Simulation summary

[harmonic transition-state theory on optB88-vdW//rev-vdW-DF2] elementary step CHCHCCH* + * → CHCCHC* + H* on Ru(10-11) (remark: the same calculation in rev-vdW-DF2 missed its lab check on barriers): log10(k_f/s⁻¹) at 200 °C = 8.4, log10(k_f/s⁻¹) at 300 °C = 9.3, log10(k_f/s⁻¹) at 400 °C = 9.9, log10 of the reverse rate coefficient in s⁻¹ per surface site at 300 °C, for unit coverages of the reacting species = 6.4
[harmonic transition-state theory on optB88-vdW//rev-vdW-DF2] elementary step Mo(CH2CHCHCH2)(CH2CHCHCH)* + * → Mo(CH2CHCHCH2)* + CH2CHCHCH* on Mo(110) (remark: the same calculation in rev-vdW-DF2 missed its lab check on barriers): log10(k_f/s⁻¹) at 200 °C = 3.5, log10(k_f/s⁻¹) at 300 °C = 5.1, log10(k_f/s⁻¹) at 400 °C = 6.2, log10 of the reverse rate coefficient in s⁻¹ per surface site at 300 °C, for unit coverages of the reacting species = 4.1